PtPdTe2Se2 (P21/c), Bi_Te center, substitution level 1/8
functional: HSE06
calculated gap between filled and empty levels: 0.000 eV